Computed values

## Si-Si scission by HF(aq) (Si model cluster: Si(OH)$_{3}$-SiF$_{3}$), 3 extra explicit H2O, [etchant] = 1 M, associative pathway
ωB97M-V/SMD//B3LYP-D4 results
remark: this method missed its lab check
electronic energy of the entrance-channel complex relative to the separated-reactant asymptote: -35.8 kJ/mol
relative electronic energy of TS1 (Si–F formation and 2 H transfers, separated reactants taken as zero): -30.9 kJ/mol
electronic energy of the first intermediate (adduct) relative to the separated reactants: -60.3 kJ/mol
ΔE‡_elec (separated reactants → TS2, Si–Si bond rupture): -33.8 kJ/mol
INT2 electronic energy relative to infinitely separated reactants (bond broken, new substituent on the central atom): -65.9 kJ/mol
electronic energy change from the separated reactants to transition state 3 (hydrogen transfer): -55.2 kJ/mol

## loss of one H atom from a ligand of adsorbed Ir(acac)2 yielding Ir(CH$_{3}$C(O)CHC(CH$_{2}$)O)(acac)* and H* on Ir(100), acac: acetylacetonate
rev-vdW-DF2 results
remark: the barrier may be far too high, as the path may not begin at the reactant's lowest pose
transition-state C–H bond length for the bond being broken: 1.29 Å
absolute value of the transition-state imaginary frequency, frozen slab: 288 1/cm
net Bader charge on the adsorbate in the activated complex: -0.20 e
ZPE correction to the forward barrier: -0.03 eV

## wurtzite AlN, defect pair of zirconium substituting for aluminum and titanium substituting for aluminum, charge 0, spin 1, about Cs symmetry, nucleus: Al with 4 N at 1.83 to 1.90 Å, 3.23 Å from the atom with the most spin, mean of 2 alike
DD-PBE0 on HSE06 geometries results
remark: the ground state is unsure; the isotropic part lacks core polarization
isotropic hyperfine parameter a for ²⁷Al: 15.1 MHz
axial part b of the aluminum-27 hyperfine interaction (A∥ = A$_{iso}$ + 2b): 1.12 MHz

## rearranged form of fluorinated β-Ga2O3(010), with terminal F and bridging F, recoil ejection of F from the surface, kick along the outward normal to the F atom, which has 2 F-Ga bonds to the surface and lies 0.31 Å below the highest atom, 1.37 nm² cell at 0 K
HSE06 on r²SCAN geometries results
remark: not checked against measurements
rigid dissociation energy for loss of neutral F (no atoms relaxed): 6.15 eV

## amorphous Zr2Al2O7, reaction Al-O + H2 → Al-H + H-O of one molecule with one Al-O bond, at one 1.83 Å bond picked as typical, with the attacked Al bonded to 5 O, and the leaving O to 2 Al and 1 Zr at angles of 105° and 152° to the bond
rev-vdW-DF2 on r²SCAN+rVV10 geometries results
remark: barely checked against measurements; a learned potential made the glass; other bonds change too; probably about 0.2 eV too low, to judge by coupled cluster on molecules; the search is unsure in glasses with a metal
transition-state energy relative to the gas-phase molecule and pristine glass: 2.07 eV
E$_{act}$ with respect to the molecule's most favorable state next to the bond: 1.43 eV

## amorphous ternary oxide containing gallium and zinc in a mole ratio of 2 to 1, Ga atom (bonded to 4 O; 3.27 Å from the defect) at an O vacancy (charge +2; the missing O was bonded to 2 Ga and 1 Zn; nearest metals Zn at 2.4 Å, Ga at 2.5 Å, Ga at 2.8 Å, Ga at 2.9 Å and Zn at 3.3 Å)
r²SCAN results
remark: such values missed their lab check; a learned potential made the glass
gallium-71 quadrupolar coupling C_Q: -13.8 MHz
EFG asymmetry parameter η: 0.43

## TiI4 adsorbed on Al-terminated Al3Ti(110) precovered with 5.7 C2H5 per nm², 1.4 nm² cell
optB88-vdW//rev-vdW-DF2 results
remark: the same calculation in rev-vdW-DF2 missed its lab check on clean surfaces
E$_{ad}$ (negative = bound): -0.69 eV

## monoclinic HfO2 (space group P21/c), N on O's site next to N on O's site, on the O site with 3 Hf neighbours at a mean 2.08 Å and the O site with 3 Hf neighbours at a mean 2.08 Å, net spin 1 μB at charge +1 and 0 μB at charge 0
HISS results
remark: it has rearranged away from the named sites; one charge is never the lowest (negative U); such values missed their lab check
emission bandwidth at 0 K for electron capture by a center of charge +1: 0.44 eV

## a-InGaZnO (In:Ga:Zn = 1:2:1), O atom (bonded to 1 In, 2 Ga and 1 Zn; 3.87 Å from the defect) at an O vacancy with one H 2.4 Å away (charge -1; as H on metal; the missing O was bonded to 3 Ga; the metals nearest to the vacant site are Ga at 1.4 Å, Zn at 2.0 Å, Ga at 2.3 Å, Zn at 3.0 Å and Ga at 3.2 Å)
r²SCAN results
remark: such values missed their lab check; a learned potential made the glass; metals trap two of the electrons, and in HSE06 such forms are almost never as stable as charge +1
nuclear quadrupole coupling constant C_Q of ¹⁷O: 2.61 MHz
EFG asymmetry parameter η: 0.87

## reaction Si2H6* → 2 SiH3* on Ru/Si-terminated CsCl-type RuSi(110) precovered with 14.4 Si per nm², 0.97 nm² surface supercell
harmonic transition-state theory on r²SCAN+rVV10//rev-vdW-DF2 results
remark: the same calculation in rev-vdW-DF2 missed its lab check on clean surfaces' barriers; the surface itself rearranges
log10 k$_{fwd}$ (s⁻¹) at 200 °C: -0.8
log10 k$_{fwd}$ (s⁻¹) at 300 °C: 1.4
log10 k$_{fwd}$ (s⁻¹) at 400 °C: 3.0
lg(k$_{rev}$/s⁻¹) at 300 °C, site-normalised, unit coverages: -3.5
log10 of the reaction probability per gas-surface collision at 300 °C: -10.9

## HCHO(ads) → CH$_{2}$(ads) + O(ads) on Al-terminated Ni$_{2}$Al$_{3}$(10-11)
r²SCAN+rVV10//rev-vdW-DF2 results
remark: not checked against measurements
ΔE of reaction with adsorbates at infinite separation: -1.80 eV

## wurtzite GaN (space group P63mc), S on N's site next to interstitial F, in its lowest form at each charge
DD-r²SCAN results
remark: not checked against measurements
relaxation volume in charge state 0: 19.5 Å³
slope of the defect formation energy versus biaxial strain in the (001) plane (tensile positive) for charge state 0: -368 meV/%
rate of change of the formation energy with uniaxial-stress tensile strain along [100], q = 0, lowest value over orientations: -130 meV/%
strain sensitivity of the defect formation energy under [100] uniaxial tensile stress, signed maximum over orientations (q = 0): -112 meV/%

## monoclinic ZrO2(010) between TiN(001) electrodes, O atom (bonded to 2 Zr at 1.92 to 2.07 Å and 1 Ti at 2.07 Å; 3.3 Å from the defect's centre; 2.0 Å into the monoclinic ZrO2(010) from the electrode's outer plane) at Cl on O's site (2.3 Å into the monoclinic ZrO2(010) from the electrode's outer plane) in a stack
r²SCAN ΔSCF results
remark: atoms' shifts narrowly missed their lab check; one small model of the interface; the stack has a lower, rebuilt form; includes a wider rearrangement of the stack; the stack's own moments are left out; the oxide's binding energies are probably too high
O 1s CEBE (zero at E$_{F}$, scale calibrated to one measured line): 531.04 eV

## alpha-quartz SiO$_{2}$ (space group P3$_{2}$21), defect pair of a copper interstitial defect and germanium substituting for silicon, most stable geometry for each charge state
DD-r²SCAN results
remark: not checked against measurements
Ω$_{rel}$ for q = +2 with E$_{F}$ at the valence-band maximum: 3.2 Å³
relaxation volume of the defect with charge +2, electron chemical potential at the CBM: 44.6 Å³

## reaction [Cr(C$_{2}$H$_{6}$O$_{7}$P$_{2}$)(H$_{2}$O)$_{4}$]⁺(aq) ⇌ [Cr(C$_{2}$H$_{5}$O$_{7}$P$_{2}$)(H$_{2}$O)$_{4}$](aq) + H⁺(aq), ligand, in any protonation state: 1-hydroxyethane-1,1-diphosphonate
r²SCAN-D4/SMD//B3LYP-D4 with no outer waters and a literature proton hydration energy results
remark: the same calculation in ωB97M-V/SMD missed its lab check; the method's mean absolute error on like measurements is 4.0 log units
−log K$_{a}$ at 25 °C: -0.9

## oxalic-acid wet-etch step cleaving the Mo-O bond of MoO$_{2}$(OH)-OMoO$_{2}$OH, a cluster representing MoO$_{3}$, in water, 3 additional explicit water molecules, 1 M etchant, pathway in which the metal first binds the incoming group
r²SCAN-D4/SMD//B3LYP-D4 results
remark: this method missed its lab check; the change with temperature is unreliable; rough, as its top isn't a saddle; the metal has fewer neighbors than in many solids, so may react far more easily than its film; the metal may hold too few waters; ωB97M-V's barriers on metals are below measured ones; forms with a further bridge, which can be much lower, were left out
log10 of the Eyring rate constant per bond (s⁻¹) at 80 °C and 1 M etchant: 7.6

## hexagonal 2H-MoS$_{2}$ (P63/mmc) with S sites 2.08% occupied by Cl (7.7×10²⁰ dopants/cm³), bulk layered crystal, periodic array of neutral dopants, at the undoped r2SCAN+rVV10 lattice, a competing form, site symmetry 3m
r²SCAN+rVV10 results
remark: not checked against measurements
energy relative to the preferred form with site symmetry m: 0.05 eV
average Cl nearest-neighbor distance: 2.519 Å
Cl off-centering distance: 0.12 Å
mag. moment/dopant: 0.81 μ_B

## reaction Co(tmeda)* → Co(CH3N(CH3)CH2CHN(CH3)CH3)* + H* on Co/Si-terminated CoSi2(110), tmeda: tetramethylethylenediamine
harmonic transition-state theory on rev-vdW-DF2 results
remark: this method missed its lab check on barriers
log10 k$_{fwd}$ (s⁻¹) at 200 °C: 7.5
log10 k$_{fwd}$ (s⁻¹) at 300 °C: 8.6
log10 k$_{fwd}$ (s⁻¹) at 400 °C: 9.5
lg(k$_{rev}$/s⁻¹) at 300 °C, site-normalised, unit coverages: 5.2

## monoclinic ZrO$_{2}$, defect pair of tantalum substituting for zirconium and aluminum substituting for zirconium, charge +1, spin 1/2, about C1 symmetry, nucleus: O with 1 Al at 2.07 Å and 2 Zr at 2.31 to 2.36 Å, with the most spin
r²SCAN on HSE06 geometries results
remark: a lower, rearranged state exists; in a test radical the isotropic part was over 25% off the all-electron value
isotropic ¹⁷O hyperfine constant A$_{iso}$: -96.8 MHz
anisotropic part b of the ¹⁷O hyperfine interaction (A∥ = a$_{iso}$ + 2b): -119 MHz

## amorphous In-Ga-Zn oxide (In:Ga:Zn = 4:1:1), Ga atom (bonded to 5 O at 1.88 to 1.99 Å), defect-free, quenched sample 5
LAK on r²SCAN geometries results
remark: such values missed their lab check; a learned potential made the glass
gallium-71 quadrupolar coupling C_Q: 22.0 MHz

## reaction Mo((CH3)3CN)2(N(CH3)2)2* → Mo((CH3)3CN)2(N(CH3)2)* + N(CH3)2* on Mo(321) precovered with 3.0 N(CH3)2 per nm², 1.67 nm² surface supercell
optB88-vdW//rev-vdW-DF2 results
remark: the same calculation in rev-vdW-DF2 missed its lab check on clean surfaces' barriers; the program warned about an electronic state; an adsorbed state may be short-lived
activation energy from the adsorbed reactant: 1.21 eV

## bare Ti(0001), C atom (in C4H10NSi; bonded to 3 H and N; one of 2 alike) of reacted SiMe2(NMe2)2 (split into C4H10NSi (on Ti), 2 × H (on Ti) and C2H6N (on Ti)), coverage 0.84 per nm²
PBEsol ΔSCF on r²SCAN+rVV10 geometries results
remark: its lab check passed, but had no case like this; other products may be lower; the hole is probably overscreened in this small cell; a charge-transfer final state, so the main line may lie higher
binding energy of the C 1s photoemission line (zero at the Fermi level, calibrated using one measured line): 286.04 eV

## lanthanum- and yttrium-doped Pca2_1 HfO$_{2}$ with the two dopants on 3.12% and 3.12% of the cation sites respectively and 1.56% of the O sites vacant for charge compensation, σ = 0, Hf$_{30}$LaYO$_{63}$ SQS (one configuration), monodomain, direction 1 = longest axis, direction 3 = +P defined from the fluorite structure
GGA-PBEsol results
remark: not checked against measurements
elastic modulus C11: 369 GPa
elastic modulus C22: 367 GPa
elastic modulus C33: 366 GPa
elastic modulus C23: 121 GPa
elastic modulus C13: 114 GPa
elastic modulus C12: 144 GPa

## amorphous ternary oxide containing gallium and zinc in a mole ratio of 1 to 1, O atom (bonded to 2 Ga and 1 Zn; 2.98 Å from the defect) at interstitial H (charge -1; as a hydroxyl; nearest metals Zn at 2.2 Å, Ga at 2.5 Å, Zn at 2.5 Å, Zn at 2.7 Å and Ga at 3.0 Å)
r²SCAN results
remark: such values missed their lab check; a learned potential made the glass; metals trap two of the electrons
nuclear quadrupole coupling constant C_Q of ¹⁷O: -4.90 MHz
EFG asymmetry parameter η: 0.68